DFT results

Q: What does vdW-DF-C09 give for NaYSeTe in R3m (remark: without LO-TO splitting)?
A: The highest zone-center phonon frequency is 208 cm-1.

Task: estimate the LDA (VWN) result for Cd2Zn2S3Se in #25.
Answer: calculated smallest direct gap 0.892 eV